| crystal | symmetry | system | measured | method | remark | result |
|---|---|---|---|---|---|---|
| MgZn3Se4 | I-42m | - | - | r²SCAN | - | bulk modulus B_0 61 GPa |
| Y3Ni6Ga2 | Im-3m | - | - | r²SCAN | - | modulus of rigidity (G) 57 GPa; E 146 GPa |
| MnCo2In8 | Cmmm | - | - | r²SCAN | - | net spin moment 0.0 μ_B/atom |
| Th3GeO8 | I-42m | - | - | r²SCAN | - | heat of formation -3.5 eV atom⁻¹ |
| monoclinic Ba2TiO4 | - | - | formation enthalpy = -3.333 eV/atom (298 K) | PBEsol | - | heat of formation -3.1 eV atom⁻¹ |
| ScRuZn2 | I4/mmm | - | - | r²SCAN | - | heat of formation -0.4 eV atom⁻¹ |
| CaBi2Se4 | R-3m | - | - | G0W0 with spin-orbit coupling | - | calculated band-gap energy 0.8 eV |
| (112) Fe5Ni3 surface | P4/mmm | - | - | r²SCAN | on (112), O next to Fe, H to Fe and Ni | r²SCAN barrier height E_b for dissociative chemisorption of gaseous H2O 0.10 eV; DFT-r2SCAN reaction barrier for H2O dissociation from the adsorbed molecular precursor 0.70 eV; r2SCAN transition-state energy for H2O dissociation 0.1 eV |
| In4AsP3 | P-43m | - | - | r²SCAN | - | modulus of rigidity (G) 33 GPa; E 84 GPa |
| (010) Zr3GaC surface | Cmcm | - | - | r²SCAN | on (010), nearest to Zr | DFT-r2SCAN reaction barrier for H2O dissociation from the adsorbed molecular precursor 0.21 eV; r2SCAN transition-state energy for H2O dissociation -0.862 eV |
| Zr3TaO | Pm-3m | - | - | r²SCAN | - | heat of formation -1.1 eV atom⁻¹ |
| Ag8Al3 | C2/m | neutral Al vacancy, Al-rich | - | r²SCAN | - | E_f 0.8 eV |
| Ga3AlP4 | P-43m | - | - | r2SCAN+rVV10 | - | mass density 3.71 g/cm^3; energy relative to competing phases 3 meV/atom; cohesion energy 3.95 eV atom⁻¹ |
| LiRh4Al3 | Im-3m | - | - | r²SCAN | - | net spin moment 0.0 μ_B/atom |
| Y2AsO | R-3m | - | - | r²SCAN | - | bulk modulus B_0 106 GPa |
| Nb3W5 | R3m | slab: large | - | RPBE | +0.05 eV on another face | difference in energy of adsorption (N minus O) at the GGA-RPBE level -0.195 eV |
| Sr3CaS4 | Cmmm | - | - | DD-RSH-CAM with spin-orbit coupling | - | calculated DD-RSH-CAM minimum direct gap minus fundamental gap 0.00 eV |
| (001) ZrTiAs surface | I4/mmm | - | - | r2SCAN+rVV10 | - | electron work function 3.0 eV |
| Yb2Si2O7 | C2/m | - | - | r²SCAN | - | calculated band-gap energy 1.0 eV |
| (101) Ag2GaBSe4 surface | I-4 | - | - | r2SCAN+rVV10 | from the mean of two faces 0.4 eV apart | electron affinity E_ea calculated with a semilocal XC functional 4.21 eV; semilocal IP 5.58 eV |
| (01-18) Y4AsTe3 surface | R-3m | - | - | RPBE | - | H adsorption energy (RPBE) 0.07 eV |
| Ga8SbAs7 | F-43m | - | - | HSE06 | - | cell volume per atom 24 Å³/atom |
| Cs3Zn2F7 | I4/mmm | - | - | r²SCAN | - | bulk modulus B_0 46 GPa |
| BaSrO2 | R-3m | - | - | HSE06 | - | calculated band-gap energy 4.0 eV |